Computed values

amorphous Si₃N₄ with 4.3×10¹⁴ cm⁻² NH₂ and 4.3×10¹⁴ cm⁻² NH, reaction N-H* + AlMe2(OiPr) → N-AlMe(OiPr)* + CH4 (AlMe2(OiPr) = isopropoxodimethylaluminium), simulation cell cross-section 1.16 nm² / rev-vdW-DF2//r²SCAN+rVV10 (remark: not checked against measurements; its edge-sharing tetrahedra may be unusually reactive; one patch of a glass that a learned potential made; the slab has a lower form) / reaction energy from the separated reactants to the adsorbed products -2.28 eV / ΔE_r for non-interacting reactants going to non-interacting products -2.18 eV / ΔE_des (gaseous product) 0.10 eV
the reaction CH3N(CH3)CHCH(CH3)O* → CH3N(CH2)CHCH(CH3)O* + H* on Si-terminated NiSi2(111) / r²SCAN+rVV10//rev-vdW-DF2 (remark: not checked against measurements) / surface reaction energy ΔE, each adsorbate in its own cell -0.42 eV
splitting of adsorbed CH into carbon and hydrogen adatoms on the (111) surface of iridium precovered with 7.8 CH per square nanometer, cell cross-section 1.03 nm^2 / r²SCAN+rVV10//rev-vdW-DF2 (remark: not checked against measurements) / surface reaction energy ΔE, each adsorbate in its own cell 0.78 eV
the reaction cyclo[CCHCHCHCH]* → cyclo[CCHCCHCH]* + H* on N-terminated ε-TaN(10-11) / RPBE//rev-vdW-DF2 (remark: not checked against measurements) / surface reaction energy ΔE, each adsorbate in its own cell 0.44 eV
a-SiO₂ (4.1 OH/nm²), reaction O-H* + Ru(tmm)(CO)3 → O-Ru(CO)3(tmm·H)* (Ru(tmm)(CO)3 = tricarbonyl(trimethylenemethane)ruthenium) at a full inhibitor layer of CF3COOH (bound by CF3COOH + OH* → C2O2F3* + H2O; 3.4 per nm²), less one molecule per cell,, simulation cell cross-section 1.45 nm² / rev-vdW-DF2//r²SCAN+rVV10 (remark: not checked against measurements; one patch of a glass that a learned potential made; the slab has a lower form) / reaction energy from the separated reactants to the adsorbed products -0.09 eV
the reaction CCCCC* → CCCC* + C* on Ni/Si-terminated NiSi(111) / r²SCAN+rVV10//rev-vdW-DF2 (remark: not checked against measurements; the surface itself rearranges) / surface reaction energy ΔE, each adsorbate in its own cell -0.39 eV
organosilicate glass (SiCOH) with one methyl group to each Si (modelled as Si22C22O33H66), reaction Si-O + HF → Si-F + H-O of one molecule with one Si-O bond, mean over 3 typical bonds / r²SCAN+rVV10 (remark: this method missed its lab check on reaction energies; the glass is a bond-switching model) / product-state energy with the free molecule plus empty glass as the zero of energy (negative = more stable) -0.43 eV
a-TiO₂ (4.1 OH/nm²), reaction pyridine → C5H5N(H)* (in which the surface's O-H bond parts, with what it took from the surface in brackets), simulation cell cross-section 1.46 nm² / ωB97M-V//r²SCAN+rVV10 (remark: not checked against measurements; one patch of a glass that a learned potential made) / reaction energy from the separated reactants to the adsorbed products -1.44 eV
the reaction SiClI2* → SiI2* + Cl* on Ru/Si-terminated CsCl-type RuSi(110) / RPBE//rev-vdW-DF2 (remark: not checked against measurements) / surface reaction energy ΔE, each adsorbate in its own cell 1.10 eV
reaction RuO(EtCp)* → Ru(EtCp)* + O* on Ru(10-15) / rev-vdW-DF2 (remark: this method puts whole depositions too far uphill) / surface reaction energy ΔE, each adsorbate in its own cell -0.81 eV
transfer of a single iodine atom from adsorbed Al(CH₃CH(CH₂)CH₃)I2 to the aluminum-terminated Al₃Ti(110) surface leaving adsorbed Al(CH₃CH(CH₂)CH₃)I / optB88-vdW//rev-vdW-DF2 (remark: this method puts whole depositions too far uphill; an adsorbate has partly split) / surface reaction energy ΔE, each adsorbate in its own cell 0.05 eV
reaction SiOH* → OH* + Si* on Si-terminated tetragonal WSi2(112) / optB88-vdW//rev-vdW-DF2 (remark: not checked against measurements) / surface reaction energy ΔE, each adsorbate in its own cell -0.60 eV
bare Mo(110) slab, reaction benzotriazole → C6H4N3* + H* (by C-H scission), simulation cell cross-section 1.12 nm² / optB88-vdW//r²SCAN+rVV10 (remark: not checked against measurements) / reaction energy from the separated reactants to the adsorbed products -3.59 eV
Me-amd* + SiCl₃* formation from SiCl₃N(C(CH₃)(NCH₃))(CH₃)* on (100)-oriented, Co/Si-terminated CoSi, Me-amd: N,N'-dimethylacetamidinate / optB88-vdW//rev-vdW-DF2 (remark: not checked against measurements; a lower, chelated state may have been missed) / surface reaction energy ΔE, each adsorbate in its own cell -1.59 eV
the reaction AlHCl* → AlH* + Cl* on Al/Ir-terminated IrAl(110) / optB88-vdW//rev-vdW-DF2 (remark: this method puts whole depositions too far uphill; a bond is so stretched that an adsorbate may be little more than its pieces) / surface reaction energy ΔE, each adsorbate in its own cell 0.97 eV
pristine TiN(100), reaction [C5H4N]* + Ru(chd)(CO)3 → [C5H4N]Ru(chd)(CO)2* + CO (Ru(chd)(CO)3 = tricarbonyl(1,3-cyclohexadiene)ruthenium) at a full inhibitor layer of pyridine (bound by pyridine → C5H4N* + ½ H2; 4.5 per nm²), less one molecule per cell,, simulation cell cross-section 1.78 nm² / r²SCAN+rVV10 (remark: not checked against measurements; a spectator ligand has slipped on or left its metal; other bonds change too) / reaction energy from the separated reactants to the adsorbed products 0.76 eV / ΔE_r for non-interacting reactants going to non-interacting products 0.91 eV
splitting of CH₃N(CH₃)CHC(CH₃)(O)O* into co-products CH₃N(CH)CH₃* and CH₃C(O)O* on the (111) face of copper / optB88-vdW//rev-vdW-DF2 (remark: not checked against measurements) / surface reaction energy ΔE, each adsorbate in its own cell -0.50 eV
BH₂OC(CH₃)(CHC(CH₃)(O))* → BH₂* + acac* on Rh(111), acac: acetylacetonate / r²SCAN+rVV10//rev-vdW-DF2 (remark: not checked against measurements; the slab's lower magnetic state isn't used) / surface reaction energy ΔE, each adsorbate in its own cell 0.08 eV
amorphous Al2O3 with 7.2 OH per nm², reaction Ru(tmm)(CO)3 → Ru(tmm)(CO)2* + CO (Ru(tmm)(CO)3 = tricarbonyl(trimethylenemethane)ruthenium) at a full inhibitor layer of (dimethylamino)trimethylsilane (bound by SiMe3(NMe2) + H* → SiC3H9* + C2H7N; 2.7 per nm²), 1.11 nm² cell / rev-vdW-DF2//r²SCAN+rVV10 (remark: not checked against measurements; one patch of a glass that a learned potential made; the slab has a lower form) / ΔE_r for non-interacting reactants going to non-interacting products 2.28 eV
the reaction CH3NCH2* → CH3NCH* + H* on Mo/N-terminated β-Mo2N(001) / optB88-vdW//rev-vdW-DF2 (remark: not checked against measurements) / surface reaction energy ΔE, each adsorbate in its own cell -0.01 eV
Si(100)-(2×1) surface with every surface dimer terminated by one F per atom, etch step (*Si)GeF3 + F(g) → *Si• + GeF4(g) (F• breaking the last Ge-Si back bond, from the Ge side; once the site has reacted with 2 F2; Ge in place of the reacting Si atom), 1.18 nm^2 surface supercell / HSE06-D3(BJ)//r²SCAN+rVV10 with a CCSD(T) cluster correction (remark: not checked against measurements; its electronic state is in doubt) / reaction energy from the separated reactants to the adsorbed products, before desorption -3.33 eV / energy to desorb the gaseous product 0.44 eV
CH₃CH(ads) → CH₃(ads) + CH(ads) on ZrSi₂(021) (Si termination, axis order c < a < b) / RPBE//rev-vdW-DF2 (remark: not checked against measurements) / surface reaction energy ΔE, each adsorbate in its own cell -0.73 eV
hydrogenated amorphous silicon carbonitride (SiCN:H) with 39% H (modelled as Si36N22C28H54), reaction Si-CH3 + H2 → Si-H + CH4 of one molecule with one Si-CH3 bond, at one 1.87 Å bond picked for a low transition state, with the attacked Si bonded to 2 N and 2 C, and the leaving C to 3 H and 1 Si at angles of 109°, 110° and 114° to the bond / r²SCAN on r²SCAN+rVV10 geometries (remark: the same calculation in r2SCAN+rVV10 missed its lab check on reaction energies; the glass is a bond-switching model) / reaction energy (relative to the gas-phase molecule and pristine glass, by-product in the gas phase, negative if exothermic) -0.47 eV
*CH₂NH → *CHNH + *H on the Hf/N-terminated HfN(100) facet / optB88-vdW//rev-vdW-DF2 (remark: not checked against measurements; the program warned about an electronic state) / surface reaction energy ΔE, each adsorbate in its own cell 0.09 eV
hydrogenated amorphous silicon carbonitride (SiCN:H) with 21% H (modelled as Si46N32C26H28), reaction Si-H + NH3 → Si-NH2 + H2 of one molecule with one Si-H bond, at one 1.48 Å bond picked as typical, with the attacked Si bonded to 1 H, 1 N and 2 C, and the leaving H to 1 Si / r²SCAN on r²SCAN+rVV10 geometries (remark: the same calculation in r2SCAN+rVV10 missed its lab check on reaction energies; the glass is a bond-switching model; this glass's gap and easiest reactions may be those of defects) / reaction energy (relative to the gas-phase molecule and pristine glass, by-product in the gas phase, negative if exothermic) 0.19 eV
*AlHCl₂ → *AlCl₂ + *H on the Al/Ni-terminated NiAl(110) facet / optB88-vdW//rev-vdW-DF2 (remark: this method puts whole depositions too far uphill) / surface reaction energy ΔE, each adsorbate in its own cell -0.09 eV
hydrogen-terminated Ge(111) surface, reaction SiH3(g) + H* → SiH4(g) (abstraction by a radical) at a surface Ge atom, periodic surface cell, 1.25 nm² / r²SCAN+rVV10 (remark: not checked against measurements) / energy change on going from the separated reactants to the separated products -0.83 eV
dissociation of adsorbed cyclo[C(CH₂CH₃)(SiI₃)CHCHCHCH] into adsorbed EtCp and SiI₃ on the Ni-terminated δ-Ni₂Si(100) surface (lattice parameters b < a < c) / r²SCAN+rVV10//rev-vdW-DF2 (remark: not checked against measurements) / surface reaction energy ΔE, each adsorbate in its own cell -2.55 eV
clean (001) surface of C54-type TiSi₂, reaction Ru(chd)(CO)3 → Ru(CO)3* + chd* (with further changes of bonds; Ru(chd)(CO)3 = tricarbonyl(1,3-cyclohexadiene)ruthenium), simulation cell cross-section 1.57 nm² / r²SCAN+rVV10 (remark: not checked against measurements; other bonds change too; the slab has a lower form) / reaction energy from the separated reactants to the adsorbed products -2.71 eV
Ge (001) (2x1, otherwise H-covered, dimer partner of first atom: 1 B), reaction Cl* + H* → HCl(g) (recombinative desorption) at neighbouring atoms of two dimers in one row (Ge-Cl and Ge-H), H-free B, 2.56 nm² cell / HSE06-D3(BJ)//r²SCAN+rVV10 with a ωB97M-V cluster correction (remark: not checked against measurements) / energy change of reaction, final state = separated products 2.44 eV
reaction ScCp2* + Al(CH3)2Cl2* → Sc(CH3)Cp2* + Al(CH3)Cl2* on Al/Sc-terminated Al3Sc(111) / rev-vdW-DF2 (remark: this method puts whole depositions too far uphill) / surface reaction energy ΔE, each adsorbate in its own cell -0.09 eV
the reaction MoO2Br2* + Si* → MoO2Br* + SiBr* on Si-terminated tetragonal MoSi2(112) / optB88-vdW//rev-vdW-DF2 (remark: this method puts whole depositions too far uphill; the surface itself rearranges) / surface reaction energy ΔE, each adsorbate in its own cell -0.41 eV